single O vacancy in the near-interface region of an amorphous SiO2/(-201)-oriented β-Ga2O3 structure, β-Ga2O3 side of interface 1, 2.9 Å deep, site bound to 4 Ga atoms by HSE06 (remark: one site in one model; a metastable level; not converged with the cell's size; this method missed its lab check; includes rebonding) -> vertical level above valence band of β-Ga2O3 (charge +2 to +1) 4.49 eV, relaxation energy after the vertical transition (charge +2 to +1) 1.01 eV, vertical level above valence band of β-Ga2O3 (charge +1 to +2) 1.47 eV, relaxation energy after the vertical transition (charge +1 to +2) 2.01 eV, mass-weighted displacement ΔQ between the charge states (+2/+1) 10.4 amu^½ Å